Calculated properties

Compound  Symmetry  System  Method  Result  measured
pyrochlore lanthanum stannate  -  Si-on-O substitution (next to 2 Sn), sublattice concentration 1/28  HSE  calculated largest eigenvalue gap in the neighborhood of the Fermi level 1.703 eV; calculated E<sub>gap</sub> (HOMO-LUMO) 1.703 eV  undoped La2Sn2O7 (pyrochlore, Fd-3m): band gap = 4.5 eV
Fe<sub>9</sub>Ge  #12  -  MACE-MPA-0 (machine-learned potential)  E<sub>form</sub> -0.05 eV per atom  -